gas-phase protolytic ligand exchange between AlCl₃ and (CH₃)₂NNH₂ forming Al(CH₃N(CH₃)NH)Cl₂ and HCl
functional: collision-limit rate theory on ωB97M-V//ωB97X-D3(BJ)
remark: this method missed its lab check on rates; no saddle was found, and the real rate may be far lower; the pair may be trapped as a complex
upper bound on log10(reaction probability per collision) at 100 °C (high-pressure limit): -5.0
upper bound on log10(reaction probability per collision) at 200 °C (high-pressure limit): -4.2
upper bound on log10(reaction probability per collision) at 300 °C (high-pressure limit): -3.6
upper bound on log10(reaction probability per collision) at 400 °C (high-pressure limit): -3.2

the gas-phase ligand exchange TaCl5 + BH3 → TaHCl4 + BH2Cl
functional: collision-limit rate theory on ωB97M-V//ωB97X-D3(BJ)
remark: not checked against measurements; no saddle was found, and the real rate may be far lower
upper bound on log10(reaction probability per collision) at 100 °C (high-pressure limit): -1.2
upper bound on log10(reaction probability per collision) at 200 °C (high-pressure limit): -0.7
upper bound on log10(reaction probability per collision) at 300 °C (high-pressure limit): -0.5
upper bound on log10(reaction probability per collision) at 400 °C (high-pressure limit): -0.3

vapor-phase conversion of TaI₅ and BH₃ into TaHI₄ and BH₂I by exchange of ligands
functional: collision-limit rate theory on ωB97M-V//ωB97X-D3(BJ)
remark: not checked against measurements; no saddle was found, and the real rate may be far lower; one step's saddle wasn't found in DFT
upper bound on log10(reaction probability per collision) at 100 °C (high-pressure limit): -1.1
upper bound on log10(reaction probability per collision) at 200 °C (high-pressure limit): -0.7
upper bound on log10(reaction probability per collision) at 300 °C (high-pressure limit): -0.4
upper bound on log10(reaction probability per collision) at 400 °C (high-pressure limit): -0.3

vapor-phase conversion of TaF₅ and BH₃ into TaHF₄ and BH₂F by exchange of ligands
functional: collision-limit rate theory on ωB97M-V//ωB97X-D3(BJ)
remark: not checked against measurements; no saddle was found, and the real rate may be far lower
upper bound on log10(reaction probability per collision) at 100 °C (high-pressure limit): -1.7
upper bound on log10(reaction probability per collision) at 200 °C (high-pressure limit): -1.2
upper bound on log10(reaction probability per collision) at 300 °C (high-pressure limit): -0.8
upper bound on log10(reaction probability per collision) at 400 °C (high-pressure limit): -0.6

the gas-phase protolysis SnCl2 + N2H4 → Sn(NH2NH)Cl + HCl
functional: collision-limit rate theory on ωB97M-V//ωB97X-D3(BJ)
remark: this method missed its lab check on rates; no saddle was found, and the real rate may be far lower
upper bound on log10(reaction probability per collision) at 100 °C (high-pressure limit): -11.0
upper bound on log10(reaction probability per collision) at 200 °C (high-pressure limit): -8.8
upper bound on log10(reaction probability per collision) at 300 °C (high-pressure limit): -7.4
upper bound on log10(reaction probability per collision) at 400 °C (high-pressure limit): -6.4

gas-phase protolytic ligand exchange between ScCl₃ and HN(CH₃)₂ forming Sc(N(CH₃)₂)Cl₂ and HCl
functional: collision-limit rate theory on ωB97M-V//ωB97X-D3(BJ)
remark: this method missed its lab check on rates; no saddle was found, and the real rate may be far lower; the pair may be trapped as a complex
upper bound on log10(reaction probability per collision) at 100 °C (high-pressure limit): -11.9
upper bound on log10(reaction probability per collision) at 200 °C (high-pressure limit): -9.6
upper bound on log10(reaction probability per collision) at 300 °C (high-pressure limit): -8.0
upper bound on log10(reaction probability per collision) at 400 °C (high-pressure limit): -7.0

gas-phase ligand exchange ScCp3 + AlH3 → ScHCp2 + AlH2Cp
functional: collision-limit rate theory on ωB97M-V//ωB97X-D3(BJ)
remark: not checked against measurements; no saddle was found, and the real rate may be far lower; the pair may be trapped as a complex
upper bound on log10(reaction probability per collision) at 100 °C (high-pressure limit): -0.9
upper bound on log10(reaction probability per collision) at 200 °C (high-pressure limit): -0.3
upper bound on log10(reaction probability per collision) at 300 °C (high-pressure limit): -0.1
upper bound on log10(reaction probability per collision) at 400 °C (high-pressure limit): -0.1

gas-phase HI activation by Co(CO)₂(NO) through oxidative addition to yield CoHI(CO)₂(NO)
functional: collision-limit rate theory on ωB97M-V//ωB97X-D3(BJ)
remark: this method missed its lab check on rates; no saddle was found, and the real rate may be far lower; spin-contaminated; one step's saddle wasn't found in DFT; may be far slower at low pressure; the path may end in a higher isomer of the product
upper bound on log10(reaction probability per collision) at 300 °C (high-pressure limit): -0.1
upper bound on log10(reaction probability per collision) at 400 °C (high-pressure limit): -0.3